Calculated properties

Within vdW-DF2, the (11-20) surface of CsNiCl3 (P63/mmc) (10.6 Å film) is found to have a largest single-site spin moment (m_max) of 1.429 μB. A sheet of BN (P-6m2) (1 layer) was studied in rVV10, where its cleavage energy equals 0.40 J m-2.